Computed values

Calculations on AlSO2Cl3 (space group P-1) with r2SCAN+rVV10 shifted to the HSE06 gap yield a long-wavelength refractive index of 1.68, an electronic contribution to the dielectric constant of 2.82, a 589 nm refractive index of 1.70, a long-wavelength birefringence of 0.232, a Δn at 589 nm of 0.256 and an Abbe coefficient of 38.
With HSE06 hybrid DFT, we obtain for La5O4(SeO3)2Cl3 (space group C2/m) a calculated band gap E_g of 5.31 eV.
With r2SCAN+U, we obtain for Yb6NpO12 (space group R-3) a magnetisation μ_0M of 0.32 T.
Calculations on Mg2HfSn (space group P4/mmm, #123) with r2SCAN meta-GGA yield a 11 component of the elastic stiffness tensor in Voigt notation of 139 GPa, a 12 component of the elastic stiffness tensor in Voigt notation of 60.9 GPa, a 13 component of the elastic stiffness tensor in Voigt notation of 39.3 GPa, a 33 component of the elastic stiffness tensor in Voigt notation of 132 GPa, a 44 component of the elastic stiffness tensor in Voigt notation of 55.6 GPa and a 66 component of the elastic stiffness tensor in Voigt notation of 60.1 GPa.